First-principles data

YLaS₃ (P2₁/m), evaluated at temperature T = 300 K by r2SCAN meta-GGA -> median free path (heat carriers) 21 nm, median speed (heat carriers) 2.3 km/s, median lifetime (heat carriers) 8.0 ps